DFT results

When CoNi3Si4 (No. 146) (-1% biaxial strain parallel to (0001)) is calculated with MACE-MPA-0 (machine-learned potential), the ΔE vs. the undeformed cell is 2.221 meV atom⁻¹ and the mean biaxial stress (tension positive) is -3.278 GPa.
When GeHf3O8 (No. 5) (under +1.12% shear between [001] and [010]) is calculated with WC (remark: doubtful: it includes the strain energy of another functional's geometry), the ΔE vs. the undeformed cell is 0.195 meV atom⁻¹.
We ran GGA-PBEsol on GeSb2Se4 (R-3m) (+1.5% biaxial strain in the (0001) plane, other dimensions held) and found that its ΔE vs. the undeformed cell is 3.739 meV atom⁻¹ and its mean biaxial stress (tension positive) is 1.594 GPa.
When α-aluminium hydride (-2.25% biaxial strain parallel to (10-10), zero out-of-plane strain) is calculated with GGA-PBEsol, the ΔE vs. the undeformed cell is 3.736 meV atom⁻¹ and the mean biaxial stress (tension positive) is -3.099 GPa.